Computed values

Formula, Symmetry, Case, Method, Remark, Result, expt.
CuAl2-type Zr₂Rh, -, -, PET-OMat-S (machine-learned potential), without LO-TO splitting, ω_max(Γ) 206 cm-1, -
YAlSi2O7, C2/m, on the lattice of YScSi2O7, hybrid DFT (HSE06), -, computed band gap Eg 5.65 eV, -
N5 Sc4 Y1, "R3̄m, #166", -, DFT (PBEsol), -, elastic stiffness coefficient c44 152.8 GPa; ν (Hill average) 0.197; longitudinal acoustic velocity (polycrystalline average) 9.196 km/s; transverse sound velocity vt of the polycrystalline aggregate 5.648 km/s; Debye temperature from elastic wave velocities 816.1 K, -
cassiterite (SnO₂), -, -, DFT (LDA), doubtful, average electronic part of the relative permittivity 4.468; direction-averaged n(0) 2.114, "electronic permittivity = 3.9 (rutile), refractive index = 1.997 (tetragonal, 293 K)"
O2 Si1, "I4₁/amd, #141", -0.8% uniaxial strain along [100], DFT (PBE), -, lowest zone-center optical phonon frequency (negative if imaginary) 332.9 cm-1, -
LaOs4Sb12, Im-3, at 6 GPa, DFT (PBE), -, atomic volume 23.4 Å3/atom, -
Ga1 N2 Y1, "P4/mmm, #123", -, PET-MAD-S 1.6 (machine-learned potential), -, atomic volume 12.6 Å3/atom, -
Pb1 Si3 Sn4, "Pmm2, #25", -, LAK, doubtful, density of states within about 0.2 eV of the Fermi energy 0.046 states/eV per atom, -
Ta1 W1, "Cmmm, #65", "-3.6% biaxial strain in the (100) plane, other dimensions held", EAM (force field), -, lowest zone-center optical phonon frequency (negative if imaginary) 97.88 cm-1, -
ordered In₀.₅Ga₀.₅N, "P3m1, #156", -, SevenNet-0 (machine-learned potential), -, atomic volume 13.9 Å3/atom, -
In3GaS4, P3m1, on the lattice of In3GaSe4, HSE06@PBE, -, computed Eg (direct) 1.008 eV, -
Bi2 Ge1 S2 Te2, "I4̄m2, #119", -, DFT (PBE), -, computed band gap Eg 0.00 eV, -
Cl3 Cs2 I3 Ir1, "R3m, #160", -, DFT (PBE), doubtful, cell length c 19.25 Å, -
Al3 As2 P1, "I4̄m2, #119", on the lattice of Ga3PAs2, GFN1-xTB (tight binding), -, B0 41 GPa, -
Co1 Ni1 Ru1, "I4mm, #107", on the lattice of FeCoNi, DFT (PBEsol), -, DOS(EF) 1.264 states/eV per atom; mean magnitude of the group velocity on the Fermi surface 3.376 10⁵ m/s; spin polarisation in the vicinity of the Fermi level -4.64 %; largest atomic spin magnetic moment 1.043 Bohr magnetons, -
MnRuP2, P-6m2, at 3 GPa, DFT (PBEsol), -, density of states within about 0.4 eV of the Fermi energy 0.588 states/eV per atom; largest atomic spin magnetic moment 1.210 Bohr magnetons, -